First-principles data

SevenNet-0 (machine-learned potential) run on TaW3C2 in P63/mmc finished: second-order elastic constant C44 = 32.91 GPa